Calculated properties

crystal & system & method & remark & Bader charge of the molecule [e] & share of the free molecule's spin that stays on it & bond length in the molecule [Å] & largest displacement of an atom of the glass [Å] & strain energy of the glass [eV] \\
\hline
non-crystalline SiO$_2$ & one triplet O2 molecule, at one cell's bottleneck, in a ring of 7 Si and 7 O atoms, centred 2.1 Å from the nearest atom of the undisturbed glass, closest contact O to O 2.59 Å, at the transition state & r2SCAN+rVV10 & a learned potential made the glass; the search can miss sites where the gas takes an electron or reacts & -0.04 & 0.98 & 1.226 & 0.54 & 0.28 \\